With r²SCAN, we obtain for cubic SiC7 (space group P-43m) a density of 3.40 g/cc, a ΔE vs. competing phases of 592 meV/atom and a cohesive energy per atom of 6.73 eV atom⁻¹.
Calculations on tetragonal OsLuSi3 (space group I4mm) with r²SCAN yield a bulk elastic modulus of 138 GPa.
Calculations on orthorhombic Gd2AsO2 (space group Cmce) with r²SCAN yield a bulk elastic modulus of 63 GPa.
Calculations on NaVMoO6 (space group P1) with r²SCAN+rVV10 yield a formation enthalpy of -2.3 eV atom⁻¹.
Calculations on trigonal Zr4Y2Li2NaN8 (space group P3m1) with PBEsol yield a magnetic moment of 0.0 μB per atom.
With r²SCAN, we obtain for orthorhombic PdBa2O3 (space group Immm) a density of 6.78 g/cc, a ΔE vs. competing phases of -59 meV/atom and a cohesive energy per atom of 4.98 eV atom⁻¹.
Calculations on the (013) face of monoclinic MoLu2O6 (space group P2/c) with r²SCAN+U (remark: may be polar) yield a surface energy per unit area of 1.1 J m-2.
With PBEsol, we obtain for CdIn (space group I41md) a density of 7.89 g/cc, a ΔE vs. competing phases of 50 meV/atom and a density of states at the Fermi energy of 0.38 per eV per atom.
Calculations on the (011) surface of HfSnO4 (space group Pmc21) with r²SCAN yield a surface energy per unit area of 1.0 J m-2.
Calculations on Sn4SbTe7 (space group P-3m1) with vdW-DF-cx yield a computed bandgap of 0.0 eV.
Calculations on foordite Nb2SnO6 with r²SCAN with independent particles and HSE06's gap, at 589 nm yield a Δn at 589 nm (for hν < direct Eg) of 0.330 and a refractive index at 589 nm (for photon energies below the direct gap) of 2.63.
Calculations on scheelite-type MoPbO4 (wavelength: 589) with HSE06 with independent particles yield an α_HSE06(589 nm) of 0 per μm, an electronic dielectric constant ε∞ (HSE06, IPA) of 4.87 and a constringence from HSE06 hybrid-functional bands of 19.0.
With r²SCAN, we obtain for rhombohedral NiCo7Fe8 (space group R3m) a density of 8.38 g/cc, a ΔE vs. competing phases of 48 meV/atom, a cohesive energy per atom of 4.85 eV atom⁻¹ and a density of states at the Fermi energy of 0.28 per eV per atom.
With r²SCAN+U, we obtain for orthorhombic V2PbO5 (space group Pmmn) an atomic volume of 13 Å3/atom.
Calculations on Na6Fe3(PO4)4 (space group I-43d) with r²SCAN+U, with HSE06's ε∞ yield a static dielectric constant ε0 of 9.
Calculations on cubic PtGe2 (space group Fm-3m) with G0W0 from r²SCAN yield a τe at 2 eV (G₀W₀) of 8.4 fs, a single-shot GW inelastic MFP of excited electrons at 2 eV of 7.1 nm, a single-shot GW inelastic MFP of excited electrons at 5 eV of 2.8 nm, a hot-hole lifetime at 2 eV (G0W0) of 11.4 fs and a G0W0 hole inelastic mean free path at 2 eV of 8.4 nm.
Calculations on the (110) face of antifluorite Ir2P with r²SCAN yield a work function φ of 5.0 eV.
With r²SCAN, we obtain for tetragonal Zn3BeCu4 (space group P4/mmm) a computed bandgap of 0.0 eV.
With r²SCAN+U, we obtain for the (001) face of monoclinic CoNi2KO6 (space group C2/m) (spin polarisation off) (remark: may be polar) a surface energy per unit area of 1.1 J m-2.
Calculations on the (100) surface of ReRu3Si4 (space group Im-3m) with r²SCAN yield a work function φ of 4.7 eV.
With r²SCAN, we obtain for orthorhombic Zn3LaSrNaO6 (space group P212121) a bulk elastic modulus of 93 GPa.
With HSE06, we obtain for orthorhombic Ga6La4O15 (space group Ima2) a computed min. direct gap of 4.73 eV.
Calculations on cubic Ge4Re3Te3 (space group Im-3m) with HSE06 yield a computed bandgap of 1.1 eV.
Calculations on CaTiTa3V2Co2Ru4Sb7 (space group R3m) with HSE06 yield a computed bandgap of 0.6 eV.
With r²SCAN, we obtain for tetragonal WTaTi2C4 (space group I-4m2) a bulk elastic modulus of 317 GPa.
Calculations on Mg5HgS6 (space group C2/c) with r²SCAN yield a shear modulus μ of 45 GPa and a Young's modulus of 113 GPa.
With r²SCAN+D4, we obtain for orthorhombic HfTeO4 (space group Pca21) a formation enthalpy of -2.4 eV atom⁻¹.
Calculations on rhombohedral W2Pb3O9 (space group R-3c) with r²SCANh yield a computed min. direct gap of 4.41 eV and a density of 9.33 g/cc.
Calculations on Rb4Pt3S5 (space group R3c) with r²SCAN yield a lattice contribution to the thermal conductivity at 300 K, maximized over direction (Boltzmann equation, r2SCAN functional) of 0.59 W/mK.
Calculations on Cu3GaS4 (space group I-42m) with r²SCAN yield a magnetic moment of 0.0 μB per atom.
Calculations on the (310) face of monoclinic Pb2S5 (space group C2) with r²SCAN+rVV10 yield a surface energy per unit area of 0.4 J m-2.
Calculations on orthorhombic CuCs3SiTe4 (space group P212121) with HSE06 yield a computed bandgap of 2.2 eV.